According to HSE06+D3(BJ), Bi5SbSe3Te6 (Cm) has a calculated band gap of 0.67 eV.
According to DFT (r2SCAN), a neutral Pt antisite on the Ti site (Pt(Ti)) in Ti₂Pt₃Ni₃ (Pmmm) (32-atom supercell) has a density of states within about 0.4 eV of the Fermi energy of 0.623 states/eV per atom.
At the r²SCAN+D3(BJ) level, a nanosheet of TaWReS₆ (Cm) (3 layers thick) (remark: doubtful) shows an electron affinity of 4.52 eV.
According to hybrid DFT (HSE06), the (11-20) surface of Au3In3BiSb2 (P3m1) (6.9 Å film) (remark: doubtful: it includes the strain energy of another functional's geometry) has a surface energy σ of 0.36 J/m2.
According to hybrid DFT (HSE06), the (001) surface of Ba5P4 (Cmce) (12.5 Å film) has an avg. NN distance r_NN of 2.971 Å, a distance between the top and bottom atomic planes of the slab of 10.77 Å and a shortest interatomic distance of 2.250 Å.
At the HSEsol level, Ca₂Cu₃Al (P6₃/mmc) shows a calculated band gap of 0.00 eV.
According to DFT (r2SCAN), Zr₄ZnGaC₂ (P6̄m2) has a length of lattice vector a of 3.323 Å and a c-axis length of 14.26 Å.
At the PET-MAD-S 1.6 (machine-learned potential) level, CdPbAsSb (I2₁2₁2₁) shows a volume per atom of 33.0 Å^3/atom.
At the HSE03 level, LiCo6Ge6 (P-31m) shows a density of states within about 0.4 eV of the Fermi energy of 0.286 states/eV per atom.
At the hybrid DFT (HSE06) level, a (010)-oriented Ba₂SrAg surface (Pnma) (16.6 Å thick layer) shows a density of states within about 0.2 eV of the Fermi energy of 1.135 states/eV per atom.
At the MACE-MPA-0 (machine-learned potential) level, MgScIr₄Ga₂ (P4/mmm) shows a modulus of rigidity (Hill average) of 83.28 GPa, an aggregate Young's modulus Y (VRH) of 220.2 GPa, a single-crystal elastic constant C11 of 330.1 GPa, a single-crystal elastic constant C12 of 120.8 GPa, a single-crystal elastic constant C13 of 168.2 GPa and a single-crystal elastic constant C33 of 280.9 GPa.
According to DFT (PBEsol), TiAuZnGa (P1̄) has a bulk elastic modulus of 135 GPa.
According to DFT (r2SCAN), a (110)-oriented Pb₂SeO₄F₂ surface (C2/c) (8.7 Å thick layer) has an electron affinity of 2.21 eV.
At the v2-sregTM level, TmZnSn₂ (P4/nmm) shows a density of states within about 0.2 eV of the Fermi energy of 1.487 states/eV per atom, a spin polarization near E_F of -67.83 % and a largest single-site spin moment (m_max) of 1.457 μ_B.
According to hybrid DFT (HSE06), I incorporated on the S sublattice (I(S)) in chalcopyrite copper gallium sulfide (1-in-16 replacement) (remark: doubtful: it includes the strain energy of another functional's geometry) has a substitution energy E_sub of 2.88 eV.
According to rev-vdW-DF2, LaPtGe₂ (Cmcm) has a calculated band gap of 0.00 eV.